Relaxed structures from a DFT study of a free-standing (101) film of 6 cation layers cut from tetragonal (P42/nmc) HfO2; indexed on a 3.6 × 3.6 × 5.2 Å cell, with 2 H2O taken up on each face, doped with 1 Si for Hf per 45 Å² cell

They can include metastable forms, forms that only their symmetry keeps from distorting, and reference structures, such as a clean host or a free molecule. Many lattices were held, and may come from another functional. Learned potentials proposed many of the starting structures, and made any amorphous part.

A film (8 H, 23 Hf, 52 O and 1 Si atoms), relaxed in r2SCAN+rVV10:
84
Lattice="7.1306 0 0 3.5653 6.2695 0 0 0 34.1" pbc="T T F"
H 1.804 1.532 6.988
H 5.048 0.462 7.313
O 5.725 0.973 7.766
O 2.183 1.875 7.799
H 6.99 0.094 8.035
H 1.913 3.289 8.218
O 4.174 5.902 8.532
O 8.928 4.122 8.807
O 5.241 3.478 9.132
O 7.23 6.257 9.252
Hf 1.813 1.007 9.616
Hf 5.201 1.414 9.678
Hf 7.018 4.269 9.705
O 7.229 2.097 9.816
Hf 3.586 4.437 9.914
O 3.309 2.334 10.347
O 5.344 5.469 10.728
O 9.464 5.961 10.733
O 7.594 4.054 11.602
O 5.352 2.027 11.902
O 1.575 1.467 12.063
O 3.618 4.28 12.085
Hf 3.408 2.276 12.574
Hf 8.881 5.405 12.614
O 3.576 0.141 12.794
Hf 7.065 2.467 12.846
Hf 5.159 5.694 12.759
O 6.893 0.286 13.384
O 8.933 3.547 13.676
O 5.82 4.001 13.724
O 4.004 2.103 14.559
O 1.759 0.044 14.891
O 7.147 2.318 15.002
O 8.684 5.786 15.035
Hf 6.943 0.333 15.576
Hf 5.277 3.433 15.603
Hf 8.695 3.721 15.709
Hf 3.473 0.529 15.802
O 3.542 4.452 15.877
O 6.884 4.58 16.349
O 5.364 1.598 16.652
O 2.192 2.014 16.659
O 0.373 0.192 17.55
O 3.555 0.36 17.929
O 8.831 4.198 17.934
O 5.169 3.804 18.014
Hf 1.704 1.51 18.597
Hf 6.935 4.684 18.58
Hf 5.108 1.743 18.685
Hf 3.498 4.8 18.725
O 7.075 2.458 19.104
O 3.343 2.59 19.297
O 9.177 6.183 19.499
O 5.318 5.979 19.584
O 7.124 4.581 20.657
O 3.678 4.62 20.785
O 5.225 2.024 20.932
O 1.677 1.774 21.052
Hf 8.846 5.896 21.438
Hf 7.065 2.723 21.514
Hf 3.415 2.74 21.689
Hf 5.177 5.921 21.739
O 3.596 0.403 22.217
O 6.898 0.501 22.237
O 8.978 4.116 22.345
O 5.194 3.967 22.754
O 7.428 2.619 23.456
O 3.052 2.416 23.667
O 1.638 0.175 23.847
Si 5.366 3.781 24.419
Hf 8.816 3.821 24.385
O 8.944 5.904 24.359
Hf 3.543 0.575 24.497
Hf 7.025 0.95 24.591
O 5.353 2.184 24.824
O 6.727 4.628 24.845
O 3.926 4.291 25.131
O 8.278 2.398 25.792
H 3.933 5.054 25.832
H 1.868 1.951 26.294
O 7.157 0.059 26.444
O 3.222 0.936 26.438
H 3.927 1.243 27.015
H 0.638 0.377 27.112

A film (8 H, 23 Hf, 52 O and 1 Si atoms), relaxed in r2SCAN+rVV10:
84
Lattice="7.1306 0 0 3.5653 6.2695 0 0 0 34.1" pbc="T T F"
H 1.826 1.523 6.993
H 5.064 0.452 7.321
O 5.741 0.964 7.773
O 2.202 1.866 7.806
H 7.006 0.085 8.041
H 1.931 3.28 8.224
O 4.191 5.893 8.538
O 8.945 4.112 8.813
O 5.257 3.469 9.138
O 7.247 6.247 9.258
Hf 1.83 0.998 9.622
Hf 5.219 1.405 9.684
Hf 7.034 4.259 9.711
O 7.245 2.088 9.819
Hf 3.603 4.429 9.92
O 3.326 2.325 10.354
O 5.361 5.459 10.735
O 9.482 5.953 10.74
O 7.612 4.043 11.607
O 5.37 2.022 11.91
O 1.589 1.458 12.067
O 3.635 4.272 12.093
Hf 3.424 2.267 12.579
Hf 8.897 5.395 12.62
O 3.593 0.133 12.788
Hf 5.175 5.687 12.766
Hf 7.083 2.459 12.855
O 6.908 0.278 13.394
O 8.948 3.537 13.681
O 5.839 3.995 13.734
O 4.02 2.088 14.567
O 1.78 0.055 14.891
O 7.165 2.31 15.014
O 8.692 5.778 15.042
Hf 6.96 0.32 15.581
Hf 5.291 3.419 15.606
Hf 8.711 3.714 15.716
Hf 3.486 0.523 15.818
O 3.561 4.447 15.85
O 6.89 4.573 16.357
O 5.386 1.58 16.662
O 2.218 2.023 16.69
O 0.441 0.16 17.546
O 8.85 4.243 17.915
O 3.568 0.357 17.95
O 5.161 3.801 18.013
Hf 1.709 1.484 18.623
Hf 6.942 4.667 18.571
Hf 5.097 1.756 18.685
Hf 3.498 4.801 18.735
O 7.073 2.45 19.066
O 3.326 2.604 19.324
O 9.248 6.232 19.492
O 5.377 5.957 19.637
O 7.289 4.529 20.617
O 3.66 4.652 20.8
O 5.202 2.02 20.945
O 1.645 1.792 21.086
Hf 8.832 5.901 21.412
Hf 7.022 2.739 21.555
Hf 3.393 2.767 21.7
Hf 5.127 5.959 21.792
O 3.579 0.345 22.239
O 6.848 0.528 22.314
O 9.068 4.198 22.44
O 5.23 3.977 22.739
O 7.48 2.653 23.464
O 3.064 2.382 23.661
O 1.626 0.193 23.865
Si 5.323 3.827 24.438
Hf 8.91 3.859 24.439
Hf 3.542 0.562 24.518
O 8.957 5.944 24.537
Hf 7.032 1.008 24.584
O 5.367 2.221 24.841
O 6.708 4.659 24.85
O 3.883 4.326 25.082
O 8.248 2.429 25.808
H 3.919 5.326 26.053
H 1.828 1.999 26.333
O 0.281 0.016 26.505
O 3.115 0.904 26.469
H 1.153 0.209 26.884
H 3.799 1.123 27.107

A film (8 H, 23 Hf, 52 O and 1 Si atoms), relaxed in r2SCAN+rVV10:
84
Lattice="7.1306 0 0 3.5653 6.2695 0 0 0 34.3" pbc="T T F"
H 1.85 1.485 6.997
H 5.084 0.408 7.322
O 5.76 0.922 7.772
O 2.225 1.829 7.81
H 7.026 0.047 8.042
H 1.952 3.242 8.225
O 4.211 5.856 8.539
O 8.964 4.077 8.812
O 5.275 3.431 9.133
O 7.266 6.209 9.261
Hf 1.849 0.959 9.625
Hf 5.238 1.367 9.683
Hf 7.052 4.22 9.708
O 7.264 2.051 9.811
Hf 3.622 4.39 9.92
O 3.345 2.289 10.355
O 5.38 5.416 10.734
O 9.506 5.918 10.742
O 7.638 4 11.602
O 5.393 1.994 11.906
O 1.606 1.416 12.057
O 3.656 4.233 12.097
Hf 3.444 2.224 12.575
Hf 8.916 5.352 12.617
O 3.614 0.094 12.761
Hf 5.197 5.649 12.764
Hf 7.106 2.419 12.854
O 6.927 0.243 13.392
O 8.965 3.487 13.678
O 5.873 3.963 13.736
O 4.055 2.03 14.559
O 1.812 0.051 14.881
O 7.189 2.27 15.024
O 8.7 5.737 15.025
Hf 6.979 0.27 15.566
Hf 5.31 3.369 15.595
Hf 8.735 3.683 15.708
Hf 3.513 0.482 15.832
O 3.589 4.412 15.752
O 6.903 4.54 16.352
O 5.399 1.519 16.661
O 2.271 2.01 16.708
O 0.496 0.074 17.527
O 8.914 4.325 17.885
O 3.596 0.321 17.993
O 5.126 3.774 17.995
Hf 6.959 4.597 18.545
Hf 1.712 1.419 18.597
Hf 5.141 1.744 18.672
O 7.116 2.451 18.79
Hf 3.523 4.791 18.791
O 3.322 2.571 19.341
O 5.787 0.013 19.566
O 5.35 5.895 19.667
O 7.343 4.462 20.561
O 3.64 4.616 20.928
O 5.321 2.182 20.958
O 1.536 1.784 21.06
Hf 8.829 5.879 21.436
Hf 3.371 2.655 21.536
Hf 7.08 2.835 21.838
Hf 5.173 5.976 21.789
O 3.557 0.494 21.952
O 6.867 0.471 22.399
O 8.786 4.139 22.455
O 5.592 4.11 22.872
O 3.212 2.603 23.523
O 7.565 2.489 23.802
O 1.855 0.278 23.93
Si 5.292 3.856 24.507
Hf 8.961 3.883 24.463
O 8.74 5.967 24.487
Hf 7.043 0.649 24.588
Hf 3.557 1.018 24.796
O 5.259 2.253 24.913
O 3.894 4.686 24.866
O 6.684 4.35 25.309
O 2.346 2.497 25.921
H 6.654 5.089 26.011
H 1.609 2.045 26.396
O 7.407 0.994 26.535
O 3.395 0.155 26.64
H 6.725 1.311 27.132
H 2.772 0.459 27.303

A film (8 H, 23 Hf, 52 O and 1 Si atoms), relaxed in r2SCAN+rVV10:
84
Lattice="7.1306 0 0 3.5653 6.2695 0 0 0 34.6" pbc="T T F"
H 1.888 1.407 6.989
H 5.113 0.33 7.314
O 5.789 0.845 7.764
O 2.258 1.752 7.803
H 10.624 6.239 8.033
H 1.983 3.166 8.217
O 4.243 5.778 8.53
O 8.995 4 8.803
O 5.304 3.354 9.124
O 7.296 6.132 9.254
Hf 1.878 0.882 9.617
Hf 5.267 1.292 9.673
Hf 7.082 4.143 9.699
O 7.293 1.974 9.801
Hf 3.653 4.313 9.912
O 3.374 2.212 10.347
O 5.408 5.34 10.727
O 9.537 5.842 10.731
O 7.666 3.923 11.592
O 5.422 1.917 11.896
O 1.634 1.341 12.052
O 3.685 4.157 12.09
Hf 3.473 2.148 12.569
Hf 8.945 5.28 12.602
O 3.641 0.017 12.752
Hf 7.134 2.343 12.847
Hf 5.224 5.574 12.757
O 6.954 0.169 13.385
O 8.988 3.416 13.666
O 5.905 3.889 13.729
O 4.088 1.953 14.546
O 5.405 6.245 14.88
O 7.216 2.196 15.019
O 8.725 5.667 15.017
Hf 7.006 0.196 15.563
Hf 5.334 3.304 15.588
Hf 8.754 3.622 15.689
O 3.615 4.339 15.723
Hf 3.545 0.405 15.825
O 6.925 4.464 16.36
O 5.408 1.463 16.659
O 2.3 1.943 16.673
O 4.067 6.265 17.526
O 8.952 4.286 17.852
O 3.6 0.245 17.992
O 5.145 3.748 18.059
Hf 1.739 1.365 18.526
Hf 7.017 4.52 18.57
Hf 5.164 1.689 18.679
O 7.164 2.393 18.721
Hf 3.503 4.744 18.841
O 3.319 2.501 19.336
O 5.8 0.002 19.622
O 5.308 5.878 19.718
O 7.598 4.36 20.542
O 5.394 2.281 20.838
O 3.454 4.569 20.993
O 1.558 1.936 21.285
Hf 3.494 2.588 21.529
Hf 8.816 5.759 21.519
Hf 5.11 6.104 21.738
O 3.546 0.485 21.804
Hf 6.987 2.876 21.939
O 6.836 0.514 22.414
O 5.668 4.394 22.556
O 8.519 4.251 23
O 3.869 2.662 23.475
O 6.603 2.544 23.914
O 1.78 0.227 24.171
O 4.965 0.06 24.587
Hf 5.196 3.993 24.551
Si 8.73 4.566 24.622
Hf 6.977 0.729 24.675
O 3.278 4.902 24.803
Hf 3.426 1.417 25.054
O 1.877 2.982 25.336
O 7.143 4.534 25.445
O 4.716 2.638 25.902
H 8.284 2.672 25.927
H 7.02 5.278 26.106
O 7.42 1.182 26.542
O 2.994 0.417 26.813
H 1.06 0.818 27.006
H 3.481 0.639 27.611

A film (8 H, 23 Hf, 52 O and 1 Si atoms), relaxed in r2SCAN+rVV10:
84
Lattice="7.1306 0 0 3.5653 6.2695 0 0 0 34.2" pbc="T T F"
H 1.885 1.439 7.001
H 5.106 0.36 7.322
O 5.782 0.876 7.772
O 2.253 1.785 7.816
H 7.052 0.002 8.042
H 1.976 3.197 8.228
O 4.237 5.811 8.539
O 8.988 4.032 8.813
O 5.297 3.386 9.133
O 7.289 6.164 9.264
Hf 1.871 0.914 9.629
Hf 5.26 1.324 9.681
Hf 7.075 4.175 9.708
O 7.286 2.006 9.81
Hf 3.646 4.346 9.92
O 3.368 2.245 10.355
O 5.402 5.372 10.737
O 9.531 5.875 10.739
O 7.659 3.955 11.601
O 5.415 1.947 11.905
O 1.627 1.373 12.061
O 3.679 4.19 12.097
Hf 3.467 2.18 12.576
Hf 8.94 5.314 12.609
O 3.635 0.049 12.764
Hf 5.218 5.605 12.768
Hf 7.126 2.375 12.857
O 6.948 0.2 13.395
O 8.982 3.449 13.672
O 5.898 3.921 13.74
O 4.082 1.986 14.555
O 1.834 0.008 14.89
O 7.21 2.228 15.028
O 8.72 5.7 15.028
Hf 7.002 0.229 15.578
Hf 5.327 3.333 15.602
Hf 8.748 3.656 15.693
O 3.608 4.371 15.737
Hf 3.542 0.438 15.832
O 6.92 4.496 16.368
O 5.404 1.496 16.672
O 2.294 1.977 16.679
O 0.493 0.03 17.538
O 8.941 4.3 17.864
O 3.6 0.277 17.995
O 5.138 3.771 18.061
Hf 1.74 1.412 18.532
Hf 7.004 4.552 18.57
Hf 5.152 1.715 18.699
O 7.154 2.421 18.758
Hf 3.494 4.762 18.845
O 3.32 2.527 19.36
O 5.794 0.022 19.634
O 5.32 5.901 19.696
O 7.584 4.4 20.547
O 5.378 2.295 20.868
O 3.472 4.592 20.99
O 1.584 1.954 21.279
Hf 8.82 5.783 21.535
Hf 3.504 2.633 21.617
Hf 5.125 6.121 21.693
O 3.548 0.51 21.833
Hf 7.007 2.885 21.913
O 6.87 0.535 22.381
O 5.659 4.404 22.547
O 8.586 4.226 22.959
O 3.877 2.645 23.573
O 6.576 2.543 23.872
O 1.771 0.209 24.127
O 5 0.107 24.461
Hf 5.311 4.089 24.528
Hf 6.967 0.73 24.626
Si 8.703 4.548 24.611
O 3.276 4.912 24.844
Hf 3.367 1.242 25.017
O 1.869 2.938 25.293
O 7.139 4.644 25.286
H 8.288 2.696 25.92
O 4.795 2.621 25.955
O 7.202 1.286 26.524
H 5.393 2.329 26.659
O 2.801 0.775 26.88
H 0.849 1.021 27.046
H 6.63 6.176 27.199

A film (8 H, 23 Hf, 52 O and 1 Si atoms), relaxed in r2SCAN+rVV10:
84
Lattice="7.1306 0 0 3.5653 6.2695 0 0 0 34.1" pbc="T T F"
H 1.775 1.56 7.019
H 5.063 0.507 7.331
O 5.738 1.012 7.793
O 2.172 1.903 7.822
H 7.002 0.127 8.06
H 1.916 3.315 8.239
O 4.185 5.934 8.557
O 8.934 4.149 8.828
O 5.256 3.512 9.162
O 3.67 0.023 9.275
Hf 1.82 1.04 9.645
Hf 5.208 1.446 9.703
Hf 7.029 4.307 9.73
O 7.235 2.127 9.87
Hf 3.593 4.469 9.935
O 3.319 2.367 10.363
O 9.466 5.986 10.745
O 5.351 5.507 10.761
O 7.592 4.104 11.626
O 5.346 2 11.943
O 1.6 1.496 12.1
O 3.621 4.311 12.097
Hf 3.415 2.319 12.606
Hf 8.892 5.459 12.635
Hf 5.165 5.716 12.797
O 3.575 0.165 12.918
Hf 7.075 2.494 12.859
O 6.918 0.307 13.42
O 8.928 3.614 13.686
O 5.797 3.989 13.707
O 3.907 2.192 14.604
O 7.174 2.335 14.986
O 5.317 6.211 14.989
O 8.742 5.808 15.076
Hf 6.958 0.383 15.647
Hf 5.294 3.51 15.624
Hf 8.747 3.719 15.73
Hf 3.525 0.539 15.791
O 3.563 4.489 16.016
O 6.95 4.561 16.35
O 5.332 1.694 16.584
O 2.071 1.897 16.639
O 7.06 0.301 17.749
O 3.72 0.332 17.897
O 8.906 4.133 17.959
O 5.235 3.757 18.064
Hf 1.783 1.565 18.59
Hf 7.011 4.672 18.594
Hf 5.35 1.583 18.682
Hf 3.56 4.747 18.785
O 7.232 2.502 19.125
O 3.426 2.5 19.275
O 5.309 6.011 19.414
O 9.07 5.956 19.876
O 6.844 4.542 20.6
O 5.406 2.119 20.741
O 3.929 4.509 20.78
O 1.751 1.674 21.133
Hf 3.597 2.619 21.456
Si 8.892 5.869 21.536
Hf 7.144 2.755 21.558
Hf 5.442 5.781 21.563
O 3.905 0.397 21.927
O 8.81 4.296 22.144
O 6.669 0.312 22.225
O 5.598 3.91 22.592
O 3.345 2.676 23.467
O 7.545 2.413 23.56
O 5.409 6.245 23.778
Hf 8.857 3.862 24.319
O 8.553 5.887 24.315
Hf 6.855 0.579 24.437
Hf 5.239 3.863 24.502
Hf 3.469 0.952 24.675
O 3.551 4.799 24.935
O 5.293 1.948 25.023
O 7.028 4.104 25.491
O 2.311 2.447 25.727
H 7.019 4.93 26.088
H 1.558 1.995 26.2
O 7.484 0.937 26.349
O 3.259 0.093 26.498
H 6.814 1.367 26.889
H 2.529 0.32 27.081

A film (8 H, 23 Hf, 52 O and 1 Si atoms), relaxed in r2SCAN+rVV10:
84
Lattice="7.1306 0 0 3.5653 6.2695 0 0 0 34" pbc="T T F"
H 1.66 1.589 7.018
H 5.03 0.58 7.303
O 5.703 1.072 7.783
O 2.077 1.941 7.807
H 6.962 0.174 8.048
H 8.984 3.349 8.216
O 4.141 5.982 8.548
O 8.884 4.183 8.809
O 5.227 3.554 9.152
O 3.619 0.075 9.251
Hf 1.777 1.09 9.645
Hf 5.161 1.487 9.695
Hf 6.989 4.365 9.716
O 7.186 2.166 9.94
Hf 3.547 4.509 9.915
O 3.285 2.411 10.336
O 5.305 5.558 10.746
O 9.405 6.007 10.709
O 7.509 4.193 11.621
O 5.278 1.94 11.958
O 1.608 1.527 12.096
O 3.572 4.346 12.061
Hf 3.384 2.378 12.624
Hf 8.861 5.53 12.624
Hf 7.045 2.521 12.797
Hf 5.142 5.728 12.79
O 3.533 0.188 13.077
O 6.92 0.33 13.381
O 8.865 3.685 13.638
O 5.694 3.948 13.639
O 3.744 2.296 14.638
O 7.146 2.353 14.9
O 5.263 6.085 15.002
O 8.79 5.827 15.079
Hf 5.291 3.572 15.607
Hf 6.968 0.448 15.654
Hf 3.51 0.522 15.7
Hf 8.757 3.698 15.697
O 3.544 4.481 16.176
O 6.977 4.553 16.279
O 5.3 1.739 16.511
O 1.925 1.81 16.563
O 6.968 0.333 17.744
O 3.711 0.327 17.777
O 8.845 4.036 17.929
O 5.292 3.76 18.029
Hf 1.754 1.586 18.547
Hf 5.278 1.582 18.627
Hf 3.55 4.703 18.572
Hf 7.03 4.72 18.646
O 3.408 2.498 19.166
O 7.191 2.473 19.16
O 5.348 6.022 19.328
O 8.842 5.908 19.788
O 3.86 4.544 20.548
O 5.268 2.072 20.685
O 6.749 4.497 20.662
O 1.766 1.669 21.06
Hf 7.062 2.624 21.383
Hf 3.526 2.746 21.472
Hf 5.266 5.776 21.492
Si 8.94 5.846 21.46
O 6.777 0.38 21.9
O 3.998 0.263 22.122
O 9.002 4.27 22.063
O 5.118 3.878 22.502
O 7.338 2.658 23.387
O 3.138 2.383 23.473
O 5.286 6.215 23.694
Hf 8.953 3.827 24.242
O 9.247 5.85 24.237
Hf 3.822 0.545 24.356
Hf 5.445 3.83 24.419
Hf 7.205 0.916 24.563
O 5.386 1.913 24.927
O 7.127 4.766 24.869
O 3.654 4.071 25.405
O 8.365 2.403 25.637
H 3.662 4.905 25.997
H 1.985 1.952 26.112
O 3.202 0.909 26.266
O 0.279 0.06 26.391
H 3.87 1.344 26.804
H 1 0.296 26.982

A film (8 H, 23 Hf, 52 O and 1 Si atoms), relaxed in r2SCAN+rVV10:
84
Lattice="7.1306 0 0 3.5653 6.2695 0 0 0 33.9" pbc="T T F"
H 1.686 1.588 7.024
H 5.027 0.563 7.32
O 5.7 1.061 7.793
O 2.094 1.938 7.818
H 6.959 0.169 8.058
H 8.99 3.348 8.228
O 4.141 5.976 8.555
O 8.885 4.183 8.819
O 5.22 3.549 9.158
O 3.621 0.068 9.266
Hf 1.775 1.083 9.651
Hf 5.161 1.484 9.704
Hf 6.986 4.355 9.724
O 7.186 2.163 9.922
Hf 3.547 4.506 9.926
O 3.28 2.407 10.349
O 9.41 6.01 10.726
O 5.307 5.549 10.755
O 7.522 4.173 11.626
O 5.284 1.969 11.956
O 1.591 1.524 12.099
O 3.574 4.344 12.077
Hf 3.378 2.368 12.621
Hf 8.856 5.513 12.633
Hf 7.04 2.521 12.82
Hf 5.134 5.732 12.797
O 3.532 0.189 13.04
O 6.905 0.333 13.396
O 8.871 3.669 13.657
O 5.714 3.968 13.664
O 3.78 2.277 14.63
O 7.142 2.355 14.931
O 5.261 6.122 15.004
O 8.766 5.824 15.081
Hf 5.279 3.56 15.618
Hf 6.949 0.436 15.656
Hf 3.501 0.534 15.725
Hf 8.737 3.708 15.714
O 3.536 4.488 16.161
O 6.956 4.563 16.305
O 5.293 1.731 16.529
O 1.959 1.837 16.587
O 6.976 0.335 17.748
O 3.71 0.331 17.807
O 8.841 4.061 17.938
O 5.273 3.756 18.038
Hf 1.755 1.582 18.566
Hf 5.274 1.581 18.644
Hf 3.541 4.715 18.6
Hf 7.013 4.714 18.639
O 3.4 2.509 19.191
O 7.187 2.479 19.157
O 5.343 6.015 19.335
O 8.881 5.915 19.817
O 3.865 4.556 20.574
O 5.269 2.067 20.7
O 6.76 4.503 20.662
O 1.754 1.66 21.057
Hf 7.061 2.637 21.383
Hf 3.522 2.748 21.488
Hf 5.291 5.765 21.509
Si 8.945 5.838 21.492
O 6.767 0.382 21.991
O 3.987 0.243 22.13
O 9.01 4.261 22.086
O 5.124 3.865 22.512
O 7.346 2.648 23.371
O 3.126 2.352 23.473
O 5.294 6.208 23.692
O 9.205 5.844 24.25
Hf 8.972 3.811 24.29
Hf 3.793 0.514 24.372
Hf 7.171 0.908 24.438
Hf 5.392 3.804 24.451
O 5.372 1.882 24.942
O 7.103 4.734 24.889
O 3.642 4.109 25.368
O 8.316 2.336 25.614
H 1.925 1.897 26.112
H 3.734 5.228 26.097
O 3.132 0.845 26.291
O 0.293 0.006 26.38
H 1.163 0.144 26.787
H 3.78 1.249 26.876

A film (8 H, 23 Hf, 52 O and 1 Si atoms), relaxed in r2SCAN+rVV10:
84
Lattice="7.1306 0 0 3.5653 6.2695 0 0 0 34.2" pbc="T T F"
H 1.77 1.491 6.994
H 5.018 0.415 7.313
O 5.693 0.929 7.766
O 2.15 1.834 7.804
H 6.957 0.054 8.037
H 1.88 3.245 8.219
O 4.142 5.862 8.534
O 8.894 4.081 8.805
O 5.207 3.437 9.126
O 7.196 6.216 9.254
Hf 1.779 0.964 9.621
Hf 5.167 1.373 9.676
Hf 6.983 4.227 9.702
O 7.194 2.056 9.814
Hf 3.552 4.396 9.912
O 3.274 2.295 10.344
O 5.313 5.423 10.73
O 9.431 5.92 10.733
O 7.56 4.012 11.599
O 5.318 1.986 11.897
O 1.54 1.418 12.058
O 3.587 4.239 12.085
Hf 3.372 2.233 12.57
Hf 8.846 5.359 12.611
O 3.54 0.098 12.806
Hf 7.03 2.422 12.843
Hf 5.125 5.647 12.763
O 6.858 0.243 13.385
O 8.902 3.497 13.663
O 5.799 3.96 13.732
O 3.974 2.072 14.546
O 5.281 6.254 14.907
O 7.125 2.267 14.996
O 8.652 5.722 15.017
Hf 6.901 0.287 15.571
Hf 5.244 3.388 15.614
Hf 8.661 3.662 15.695
Hf 3.451 0.472 15.779
O 3.511 4.418 15.883
O 6.865 4.498 16.376
O 5.319 1.542 16.621
O 2.195 1.976 16.643
O 0.301 0.173 17.584
O 3.51 0.283 17.85
O 8.85 4.127 17.914
O 5.09 3.772 18.036
Hf 1.73 1.494 18.564
Hf 6.942 4.608 18.594
Hf 5.166 1.663 18.673
O 7.087 2.464 18.73
Hf 3.44 4.782 18.656
O 3.394 2.368 19.46
O 5.387 5.908 19.582
O 8.943 6.121 19.557
O 3.398 4.618 20.646
O 7.278 4.248 20.786
O 5.595 2.165 20.889
O 1.309 1.903 21.069
Si 7.047 2.74 21.477
Hf 8.838 5.708 21.535
Hf 5.14 6.001 21.604
Hf 3.592 2.741 21.657
O 3.506 0.499 21.831
O 6.902 0.313 22.357
O 4.983 4.163 22.375
O 9.244 4.005 22.644
O 6.934 2.761 23.151
O 4.001 2.284 23.654
O 5.279 6.135 23.899
Hf 7.114 1.014 24.331
Hf 5.253 3.917 24.345
O 8.873 6.218 24.315
Hf 8.865 4.054 24.583
Hf 3.4 0.669 24.789
O 1.642 2.121 25.046
O 7.004 4.735 25.111
O 3.569 4.373 25.367
O 5.825 2.268 25.56
H 3.794 5.599 26.33
H 6.198 2.397 26.437
O 0.345 0.317 26.479
H 1.276 0.472 26.742
O 3.264 0.733 26.769
H 3.281 1.589 27.206

A film (8 H, 23 Hf, 52 O and 1 Si atoms), relaxed in r2SCAN+rVV10:
84
Lattice="7.1306 0 0 3.5653 6.2695 0 0 0 34" pbc="T T F"
H 1.361 1.668 7.007
H 5.061 0.732 7.205
O 5.714 1.209 7.724
O 1.841 2.044 7.746
H 6.947 0.298 7.966
H 8.887 3.438 8.092
O 4.122 6.106 8.47
O 8.837 4.285 8.68
O 3.559 0.236 9.143
O 5.3 3.649 9.076
Hf 1.756 1.208 9.618
Hf 5.13 1.591 9.637
Hf 7.003 4.55 9.638
Hf 3.529 4.623 9.799
O 3.29 2.563 10.147
O 7.162 2.255 10.21
O 9.308 6.018 10.541
O 5.242 5.658 10.643
O 7.402 4.447 11.56
O 5.177 1.822 11.871
O 1.828 1.557 11.977
O 3.537 4.431 11.975
Hf 7.097 2.531 12.512
Hf 3.45 2.525 12.558
Hf 8.905 5.653 12.564
Hf 5.226 5.74 12.712
O 7.032 0.472 12.889
O 3.561 0.15 13.377
O 8.713 3.72 13.502
O 5.7 3.851 13.48
O 3.669 2.475 14.519
O 7.097 2.084 14.926
O 4.939 6.009 14.91
O 9.275 5.962 14.95
Hf 3.61 0.535 15.52
Si 7.103 0.49 15.482
Hf 5.363 3.552 15.509
Hf 8.961 3.611 15.538
O 7.147 4.646 15.887
O 2.136 1.768 16.347
O 3.602 4.226 16.291
O 5.04 1.747 16.401
O 7.13 0.39 17.164
O 3.586 0.276 17.677
O 5.498 3.777 17.779
O 8.819 3.806 17.799
Hf 1.871 1.567 18.347
Hf 3.607 4.704 18.337
Hf 5.347 1.573 18.39
Hf 7.138 4.696 18.417
O 3.603 2.543 18.931
O 7.186 2.244 19.051
O 9.081 5.933 19.236
O 5.174 5.958 19.174
O 6.927 4.476 20.395
O 3.648 4.543 20.477
O 1.936 1.684 20.688
O 5.338 1.795 20.759
Hf 7.27 2.577 21.226
Hf 5.389 5.769 21.293
Hf 9.075 5.834 21.309
Hf 3.598 2.695 21.372
O 7.214 0.484 21.879
O 3.674 0.159 22.013
O 8.888 3.91 21.984
O 5.166 3.938 22.319
O 3.15 2.298 23.333
O 7.232 2.637 23.292
O 9.2 5.817 23.691
O 5.309 6.074 23.855
Hf 8.945 3.731 24.106
Hf 3.78 0.483 24.263
Hf 5.509 3.826 24.264
Hf 7.16 0.855 24.361
O 5.331 1.865 24.769
O 7.228 4.686 24.835
O 3.64 4.075 25.191
O 8.372 2.244 25.465
H 3.571 4.888 25.81
H 1.984 1.779 25.96
O 6.972 0.029 26.22
O 3.221 0.851 26.184
H 3.897 1.315 26.687
H 0.263 0.406 26.993

A film (8 H, 23 Hf, 52 O and 1 Si atoms), relaxed in r2SCAN+rVV10:
84
Lattice="7.1306 0 0 3.5653 6.2695 0 0 0 34.3" pbc="T T F"
H 1.745 1.5 6.995
H 5.03 0.466 7.334
O 5.711 0.964 7.797
O 2.139 1.841 7.8
H 6.969 0.066 8.062
H 1.887 3.26 8.233
O 4.152 5.873 8.558
O 8.91 4.083 8.834
O 5.24 3.46 9.178
O 7.21 6.229 9.265
Hf 1.803 0.988 9.625
Hf 5.185 1.387 9.712
Hf 7.011 4.25 9.746
O 7.218 2.066 9.88
Hf 3.568 4.408 9.942
O 3.3 2.302 10.363
O 9.421 5.918 10.744
O 5.321 5.469 10.763
O 7.557 4.045 11.653
O 5.335 1.952 11.935
O 1.592 1.473 12.146
O 3.578 4.255 12.096
Hf 3.419 2.269 12.643
Hf 8.878 5.4 12.645
Hf 5.15 5.68 12.792
O 3.566 0.103 12.926
Hf 7.044 2.45 12.88
O 6.89 0.272 13.397
O 5.696 3.921 13.702
O 8.907 3.58 13.756
O 3.942 2.119 14.619
O 5.283 6.225 14.937
O 7.106 2.306 15.05
O 8.801 5.789 15.168
Hf 6.997 0.37 15.638
Hf 5.269 3.455 15.64
Hf 8.692 3.707 15.797
Hf 3.48 0.464 15.867
O 6.892 4.611 16.099
O 3.559 4.396 16.359
O 5.223 1.66 16.726
O 2.196 1.941 16.678
O 0.303 0.371 17.591
O 3.46 0.072 18.055
O 8.503 4.066 18.053
O 5.647 3.962 18.244
Si 7.091 4.752 18.643
Hf 1.773 1.556 18.663
Hf 5.336 1.744 18.746
Hf 3.622 4.848 18.674
O 3.523 2.677 19.058
O 7.158 2.244 19.43
O 9.269 6.141 19.444
O 5.039 6.06 19.642
O 7.186 4.696 20.32
O 3.533 4.603 20.814
O 1.897 1.82 20.993
O 5.196 1.887 20.962
Hf 8.957 5.9 21.426
Hf 7.154 2.761 21.479
Hf 3.515 2.774 21.634
Hf 5.278 5.953 21.642
O 7.076 0.623 22.079
O 3.618 0.248 22.291
O 8.737 4.037 22.291
O 5.428 3.989 22.41
O 3.227 2.481 23.601
O 7.242 2.655 23.594
O 5.229 6.149 24.001
O 9.153 5.895 24.052
Hf 8.89 3.827 24.383
Hf 5.474 3.862 24.435
Hf 3.756 0.56 24.505
Hf 7.116 0.916 24.686
O 5.305 1.939 25.052
O 7.131 4.76 25.067
O 3.644 4.176 25.429
O 8.388 2.323 25.742
H 3.609 4.95 26.084
H 1.991 1.867 26.25
O 3.21 0.887 26.437
O 7.032 0.119 26.552
H 3.9 1.322 26.946
H 0.372 0.48 27.305
